r²SCAN+rVV10 run on a Ge dangling bond (backed by three Si) near the interface of SiO2 on relaxed Si0.75Ge0.25(001), 0.5 Å into the Si0.75Ge0.25 from interface 2, total charge 0, reaction: Ge• + H2 → Ge-H + H (remark: one path at one site in one model; the same calculation in HSE06 missed its lab check) finished: ΔE(∞), reactants and products each at infinite separation = 1.31 eV
PBEsol on HSE06 geometries run on monoclinic hafnium dioxide [P21/c, #14], N_i–Sn_Hf pair, charge 0, spin 1/2, about C1 symmetry, nucleus: O with 1 Sn at 2.02 Å and 2 Hf at 2.02 to 2.13 Å, 2.76 Å from the atom with the most spin finished: isotropic part of the ¹⁷O hyperfine tensor = -9.19 MHz, axial component of the ¹⁷O hyperfine tensor, (A∥ − A_iso)/2 = -4.30 MHz, nuclear quadrupole coupling constant of ¹⁷O = -2.44 MHz, atomic spin population (Voronoi partitioning) = 0.026 electrons
PBE0-D3(BJ)//ωB97X-D3(BJ) run on gas-phase dissociative ionization e⁻ + HfEt(NMe2)3 → HfEt(NMe2)2 + NMe2⁺ (rearranged) + 2 e⁻ (remark: not checked against measurements) finished: thermodynamic energy threshold E_thr at 0 K = 9.94 eV
HSE06-D3(BJ)//r²SCAN+rVV10 run on HfF4 surface with (-111) orientation, reaction Hf(CH3)3* + F* → Hf vacancy + HfF(CH3)3(g) at a top Hf atom (originally bonded to 6 F), 1.78 nm² slab cell (remark: not checked against measurements) finished: energy required for desorption of the etch product = 2.10 eV
RPBE run on isolated Co adatom on Ta(110) whose top layer contains Ge at a fraction of 1/4 (remark: not checked against measurements; a lower route may have been missed; a lower site may have been missed; the adatom is metastable, as it's lower once it enters or rearranges the surface; it may sink or react before it hops; the clean slab's structure differs between functionals; the added element's arrangement is assumed) finished: activation energy for adatom exchange with a surface atom = 0.284 eV
HSE06 on r²SCAN geometries run on amorphous In-Zn mixed oxide with a molar In-to-Zn ratio of 1:5, 78 O atoms, non-defective cell, melt-quench realization 6 (remark: such values missed their lab check; a learned potential made the glass) finished: mean absolute ¹⁷O quadrupolar coupling constant C_Q over all sites = 2.65 MHz, mean absolute ¹⁷O quadrupolar coupling constant C_Q over the 8 sites coordinated by 3 metal atoms = 3.69 MHz, mean absolute ¹⁷O quadrupolar coupling constant C_Q over the 69 sites coordinated by 4 metal atoms = 2.55 MHz
r²SCAN+rVV10 run on Si(100)-(2×1), with one H on each dimer atom, band of the Si-H stretch of SiH bonded to three Si (the lower in wavenumber of 2 such; one mode per cell) at the reacting site after the step Si-H* + Hf(NEt2)4 → Si-Hf(NEt2)3* + HNEt2, 1.2 nm² cell (remark: not checked against measurements; the product may have lower forms) finished: surface-normal component of the infrared intensity per cell = 13 km/mol
optB86b-vdW on r²SCAN geometries run on Ni2Al3 [P-3m1], dissolved Ta, rich limits set by the pure elements or spontaneous vacancies, ignoring other compounds (remark: the same calculation in r2SCAN missed its lab check) finished: equilibrium activation energy for diffusion by the Al vacancy mechanism, relative to its most stable site (Ni-rich limit) = 2.52 eV, activation energy for Al-vacancy-mediated diffusion at equilibrium under Al-rich conditions, referenced to the most stable site = 3.55 eV
r2SCAN meta-GGA run on amorphous In-Zn oxide (In:Zn = 1:3), O atom (bonded to 1 In and 3 Zn; 3.19 Å from the defect) at an O vacancy (charge +2; the missing O was bonded to 1 In and 3 Zn; nearest metals Zn at 2.2 Å, Zn at 2.2 Å, In at 2.6 Å, Zn at 2.6 Å and Zn at 3.5 Å) (remark: such values missed their lab check; a learned potential made the glass) finished: ¹⁷O C_Q = -3.49 MHz, electric-field-gradient (EFG) asymmetry η = 0.13
r2SCAN meta-GGA run on Cu2O [Pn-3m], Cl on O's site next to a vacancy of Cu, charge 0 finished: average partial charge from Bader analysis of 3 copper atoms 4.6 Å away from the defect center = 0.55 e
r²SCAN+rVV10//rev-vdW-DF2 run on the reaction Al(iPr-amd)(CH3)2* → Al(CH3)2* + iPr-amd* on Al-terminated NiAl(100), iPr-amd: N,N'-diisopropylacetamidinate (remark: the same calculation in rev-vdW-DF2 missed its lab check) finished: Ea from the adsorbed reactant = 0.69 eV, ETS − E(gas-phase reactant) = -1.83 eV
r2SCAN meta-GGA run on ZrC [Fm-3m], Ta on Zr's site (remark: not checked against measurements) finished: solution energy of Ta relative to bulk Ta and bulk Zr = 0.23 eV
transition-state theory on r²SCAN+rVV10 run on α-cristobalite SiO2(101) surface with 4.9 single silanol groups/nm², reaction O-Ta(NMe2)4* → O-TaH(NMe2)3* + MeN=CH2 (β-hydride elimination; following O-H* + Ta(NMe2)5 → O-Ta(NMe2)4* + HNMe2; the grafted Ta is bonded to one O of the surface), A_cell = 1.63 nm² (remark: not checked against measurements; a lower path may exist; the products lie above the transition state; the saddle may be that of another motion) finished: log_10 of the elementary rate constant k in s⁻¹ for passage over the barrier at T = 100 °C = -9.9, log_10 of the elementary rate constant k in s⁻¹ for passage over the barrier at T = 200 °C = -5.0, log_10 of the elementary rate constant k in s⁻¹ for passage over the barrier at T = 300 °C = -1.8, log_10 of the elementary rate constant k in s⁻¹ for passage over the barrier at T = 400 °C = 0.5
transition-state theory on r²SCAN+rVV10 run on single Fe adatom at an A step (with a square microfacet) of Ag(111) (remark: this method missed its lab check on barriers; the prefactor is assumed, and may be tenfold off) finished: kex,down per path (T = 25 °C) = 2.2e+08 s⁻¹, kex,down per path (T = 100 °C) = 1.4e+09 s⁻¹, kex,down per path (T = 250 °C) = 1.1e+10 s⁻¹, kex,down per path (T = 400 °C) = 3.6e+10 s⁻¹
rev-vdW-DF2//r²SCAN+rVV10 run on H-covered 2×1 reconstruction of diamond(001), neutral Al atom on C's site, in-plane supercell area 1.01 nm² (remark: r2SCAN+rVV10 missed its lab check) finished: segregation energy from the ninth to the second atomic layer, negative if favourable = -3.31 eV, segregation energy from the ninth to the third atomic layer (between the dimer rows), negative if favourable = -2.35 eV, E(layer 4, between dimer rows) − E(layer 9) = -1.36 eV, E_seg, 9th → 4th layer, under a dimer row (negative if favorable) = 0.99 eV, segregation energy to the 6th atomic layer from the 9th (negative = energetically favored) = -0.03 eV, 9th-layer-to-top-layer segregation energy with that site's H lost as gas-phase ½ H2, negative meaning favourable = -3.92 eV
HSE06 hybrid DFT run on C_O point defect close to the interface of amorphous HfO2 on amorphous InGaZn4O7, in the amorphous InGaZn4O7, 6.2 Å away from interface 1 (remark: one site in one model; shallow levels aren't counted; includes a wider rearrangement of the stack) finished: stable defect charge from VBM to CBM of amorphous InGaZn4O7 = 6 e
r²SCAN+rVV10 run on dimerized Ge(100)-(2×1) with one terminal Ge-H bond per dimer atom, etch step (*Ge)2(*GeH)Ge• + CH2F2(g) → (*Ge)2(*GeH)GeF + CH2F(g) (the dangling bond taking F from CH2F2), A_cell = 1.28 nm² finished: out-of-plane dipole change per cell at the transition state (relative to the surface before reaction, positive outwards) = 0.31 e Å, transition-state Hirshfeld charge of the reacting germanium atom = 0.11 e, transition-state Hirshfeld charge of the reacting carbon atom = 0.11 e, transition-state Hirshfeld charge of the reacting fluorine atom = -0.19 e, shift in the out-of-plane dipole per cell relative to the pre-step surface (positive toward vacuum, after reaction and loss of any volatile product) = -0.20 e Å
r2SCAN meta-GGA run on amorphous In-Zn mixed oxide with a molar In-to-Zn ratio of 1:1, In atom (with a share of the trapped electrons; neighbours O at 2.13, 2.15, 2.23 and 2.28 Å; nearest metal Zn at 2.61 Å; 4.44 Å from the defect) at interstitial H (charge -1; as a hydroxyl; nearest metals Zn at 2.3 Å, In at 2.5 Å, Zn at 2.5 Å, Zn at 2.7 Å and In at 3.0 Å) (remark: a learned potential made the glass; it may ionize in a larger cell; metals trap two of the electrons, and in HSE06 such forms are almost never as stable as charge +1; includes a lasting rearrangement of the glass) finished: s-electron gain inside the atomic sphere vs. the same atom with no defect = 0.12
optB88-vdW//rev-vdW-DF2 run on dissociation of adsorbed SiI2CH3 to adsorbed CH3 and SiI2 on Si-terminated HfSi(210) (lattice constants b < c < a) (remark: the same calculation in rev-vdW-DF2 missed its lab check; only an estimate, as no saddle converged) finished: Ea from the adsorbed reactant = 1.94 eV
DD-PBE0 on HSE06 geometries run on zinc blende silicon carbide, B_C–Al_Si pair, 3C polytype, charge -1, spin 1/2, about C3v symmetry, nucleus: C with 4 Si at 1.88 to 1.89 Å, 6.31 Å from the atom with the most spin, mean of 3 alike finished: ¹³C isotropic hyperfine parameter a_iso = 2.84 MHz, dipolar part of the ¹³C hyperfine interaction, (A∥ − A_iso)/2 = 0.90 MHz, atomic spin population (Voronoi partitioning) = 0.008 electrons
LAK on r²SCAN geometries run on C-substituted GaAlAs2 (P-4m2, 6.25% of the As sublattice, dopant concentration 1.4×10²¹ cm⁻³), long-range-ordered alloy, regularly spaced neutral dopants, constrained to the pristine r2SCAN cell, no SO coupling (remark: not checked against measurements) finished: EV − EF = 0.258 eV, CBM position above EF = 1.988 eV
HSE06-D3(BJ)//r²SCAN+rVV10 run on GaN(10-10), with one NH2 on each top Ga and one H on each top N, reaction N-H* + WF6 → N-WF5* + HF (first ligand exchange), 0.99 nm² cell (remark: not checked against measurements; includes a rearrangement of the surface; other bonds change too) finished: energy of adsorption of the unreacted species (exothermic taken as negative) = -1.61 eV
PBEsol on r²SCAN geometries run on titanium monosilicide [Pnma, #62], vacancy-assisted copper migration, on the Ti site, paired with a V_Ti, axes b < c < a (remark: not checked against measurements; activation energies built on it missed their lab check) finished: migration energy along [010] = 3.16 eV, upper bound on the barrier to 3D long-range migration, Em = 3.67 eV, energy of the highest solute–vacancy exchange transition state above the lowest-energy solute–vacancy pair = 1.22 eV
PBE0-D3(BJ)//ωB97X-D3(BJ) run on the gas-phase protolysis RuCl4 + H2O2 → Ru(OOH)Cl3 + HCl (remark: the same calculation in ωB97M-V missed its lab check on activation energies; a ground state's spin is unsure; spin-contaminated; part of the path wasn't followed, so the barrier may be higher) finished: 298 K activation enthalpy for the singlet channel measured from the separated-reactant asymptote = 11.9 kJ/mol
r²SCAN+rVV10 run on single Pb atom on free-standing ML 1H-MoTe2 with one empty Te column, adsorption site, 61-atom periodic sheet finished: highest occupied eigenvalue aligned to the electrostatic vacuum potential on the atom's side = -4.74 eV, E_LUMO − E_vac (atom side) = -4.16 eV
RPBE//r²SCAN+rVV10 run on hydroxylated rutile-phase SnO2(110) bearing 4.7 terminal and 4.7 bridging OH groups per nm², reaction O-H* + Si2Cl6 → O-Si(SiCl3)Cl2* + HCl (first ligand exchange; SiCl3 = trichlorosilyl), in-plane supercell area 1.29 nm² (remark: r2SCAN+rVV10 missed its lab check on barriers; a barrierless path may exist; sensitive to the slab's thickness) finished: activation energy from the adsorbed state = 0.91 eV, ETS − E(separated reactants) = 1.38 eV, reverse activation energy from the adsorbed products = 0.52 eV, overall energy barrier including desorption (largest rise from any state to a later one) = 1.38 eV
ωB97X-D3(BJ) run on gaseous Ir(iPr-amd)(C2H4)⁻, doublet, anion of: (N,N'-diisopropylacetamidinato)(ethylene)iridium finished: Hirshfeld charge of the iridium atom = 0.00 e, Hirshfeld charge of the N,N'-diisopropylacetamidinate ligand = -0.48 e, net Hirshfeld charge on the ethylene ligand = -0.52 e, spin population (Hirshfeld) of the iridium atom = 0.95, Hirshfeld spin population on the N,N'-diisopropylacetamidinato ligand = 0.05, summed Hirshfeld spin population over the C2H4 ligand atoms = 0.00
HSE06 on r²SCAN geometries run on a-InGaZnO (In:Ga:Zn = 1:3:6), O atom (bonded to 2 In and 1 Ga; 3.53 Å from the defect) at an O vacancy (charge 0; the missing O was bonded to 2 Ga and 1 Zn; nearest metals Ga at 1.0 Å, Ga at 2.0 Å, Zn at 2.4 Å, Zn at 3.1 Å and Zn at 3.6 Å) (remark: such values missed their lab check; a learned potential made the glass) finished: ¹⁷O C_Q = 3.22 MHz
r2SCAN meta-GGA run on amorphous Ga-Zn oxide (Ga:Zn = 1:1), O atom (bonded to 3 Ga; 3.90 Å from the defect) at interstitial H (charge -1; as a hydroxyl; nearest metals Zn at 2.4 Å, Ga at 2.4 Å, Zn at 2.4 Å, Zn at 2.6 Å and Ga at 3.2 Å) (remark: such values missed their lab check; a learned potential made the glass; metals trap two of the electrons; includes a lasting rearrangement of the glass) finished: ¹⁷O C_Q = 5.25 MHz, electric-field-gradient (EFG) asymmetry η = 0.25
HSE06 hybrid DFT run on α-Al2O3 [R-3c], Mo on Al's site, charge +2, spin 1/2, about C1 symmetry, nucleus: O with 3 Al at 1.89 to 2.06 Å and 1 Mo at 1.90 Å, 1.9 Å from the atom with the most spin finished: principal component of A(¹⁷O) with the smallest absolute value = 6.65 MHz, ¹⁷O A-tensor eigenvalue of intermediate magnitude = 10.8 MHz, ¹⁷O A-tensor eigenvalue of largest magnitude = -23.0 MHz, core spin-polarisation contribution to A_iso(¹⁷O) = 5.49 MHz
harmonic transition-state theory on r²SCAN+rVV10//rev-vdW-DF2 run on the reaction RhCp(CO)2* + O* → Rh(CO)2* + cyclo[CH(O)CHCHCHCH]* on Rh(100) (remark: the same calculation in rev-vdW-DF2 missed its lab check on barriers; an adsorbate's ring lies on the surface, and has nearly left its metal; the path's real top is probably higher; only an estimate, as no saddle converged) finished: base-10 logarithm of the per-site forward rate constant in s⁻¹ at 200 °C and unit coverages = 0.0, base-10 logarithm of the per-site forward rate constant in s⁻¹ at 300 °C and unit coverages = 2.1, base-10 logarithm of the per-site forward rate constant in s⁻¹ at 400 °C and unit coverages = 3.7
HSE06 hybrid DFT run on H interstitial at the SiO2/Si0.5Ge0.5(001) interface (Si0.5Ge0.5 strained to Si), 8.6 Å deep in Si0.5Ge0.5 (interface 1), coordination 1 Ge + 1 Si in charge state +1, 1 Si in charge state -1 (remark: one site in one model; includes a wider rearrangement of the stack; this method missed its lab check) finished: thermodynamic charge transition level ε(+1/-1) referenced to the Si0.5Ge0.5 valence band maximum = 0.25 eV, depth of the (+1/-1) level below the Si0.5Ge0.5 conduction band minimum = 0.48 eV, thermodynamic transition level ε(+1/-1) relative to the valence band maximum of amorphous SiO2 = 4.22 eV, (+1/-1) charge transition level below the CBM of amorphous SiO2 = 3.25 eV